compound, symmetry, functional, result
MgTi5N6, C2/m, r²SCAN, "spin polarisation of the current, negative for the minority spin 0.0 %"
CsBr3F, P4/mmm, r²SCAN, least plasma energy over polarisations 1.18 eV; share of sunlight that a flat surface absorbs 71 %; plasmonic quality −ε1/ε2 at 1550 nm 2.37; reflectance at 1550 nm 37 %; contrast of the reflectance between polarisations at 1550 nm 79 points
MgCdS2, Pna2_1, r²SCAN, formation energy -1.23 eV per atom
InGeBr3, R3c, HSE, calculated least direct gap 1.67 eV
LiRh6B4, P-6m2, isotropic Eliashberg theory in PBEsol, superconducting temperature by isotropic Eliashberg theory 0.0 K
LiZr2N3, Cmcm, HSE, calculated band gap 1.36 eV
CaPr2Cu4P4, P-3m1, GGA-PBEsol, "mean linear thermal expansion at 300 K in the full quasi-harmonic approximation by PBEsol 12.2 10⁻⁶/K; share of the other modes' expansion at 300 K that stiffening modes cancel, by PBEsol 0.0 %"
PbCuScS3, Cmcm, r²SCAN+rVV10, "lowest optical vibration at Γ 22 cm⁻¹; highest vibration at Γ, with the longitudinal shift 335 cm⁻¹"
Mg2ZnBN3, Pmmm, "r²SCAN+rVV10 with independent particles and HSE06's gap, at long wavelengths", long-wave birefringence by independent particles 0.248; long-wave refractive index by independent particles 2.00
LiAlTe2, P3m1, r²SCAN+D4, density 4.06 g/cm³; energy above competing phases 116 meV/atom
ZrSb, Cmcm, "r²SCAN, from the Fermi surface", mean plasma frequency 1.98 eV
BiGa4AsTe4, P3m1, r²SCAN+D4, density 5.76 g/cm³; energy above competing phases 70 meV/atom
trirutile-type Al2TeO6, -, r²SCAN, density-of-states mass of the electrons 0.46 mₑ; electron mass in the lightest direction 0.47 mₑ; electron mass in the heaviest direction 0.48 mₑ; electrons' distance to the next band at their edge 0.86 eV; density-of-states mass of the holes 1.36 mₑ; hole mass in the lightest direction 1.24 mₑ
YSbTe, P4/nmm, r²SCAN, share of sunlight that a flat surface absorbs 50 %; plasmonic quality −ε1/ε2 at 800 nm 0.31; reflectance at 800 nm 58 %; transmittance of daylight through a film 10 nm thick 50 %; contrast of the reflectance between polarisations at 800 nm 34 points; ratio of the second-greatest to the greatest of the three principal plasma energies 1
AgBiSeCl2, Cmcm, r²SCAN+D4, density 6.14 g/cm³; energy above competing phases -3 meV/atom
BaPb2S3, Pmmn, r²SCAN+rVV10, density 6.28 g/cm³; energy above competing phases 9 meV/atom; cohesive energy 4.20 eV/atom